Experiment gives unstrained La2O3 (P-3m1) a = 3.938 Å. Experiment gives unstrained La2O3 (hexagonal, P-3m1) a density of 6.51 g/cm³ (X-ray). When hexagonal La2O3 in P-3m1 ((11-20) biaxial strain, ε = -1%) is calculated with DFT-PBEsol, the lattice parameter a is 3.885 Å, the c-axis length is 5.976 Å, the crystal density is 6.856 g/cm³, the nearest-neighbor distance averaged over all atoms is 2.407 Å, the min. O–1NN distance is 2.345 Å and the longest O–X distance (X = first-shell neighbor) is 2.702 Å. When SnAu3 in Pmmn is calculated with DFT-r2SCAN, the volume per atom is 19.1 Å3/atom.